{"compound": "Ge replacing Al at the 180° (10-10) DW in wurtzite-phase AlN", "system": "the zigzag inversion boundary IDB*, charge +1, one defect per 93 Å² of wall", "method": "r²SCAN+rVV10", "shortest bond distance around Ge at the energetically preferred domain-wall site [Å]": 1.87, "QTAIM (Bader) net charge of Ge at its lowest-energy position at the domain wall [e]": 2.08, "shortest bond length of Ge in the energetically favoured domain [Å]": 1.87, "Bader partial charge of the germanium atom in its preferred domain [e]": 2.08}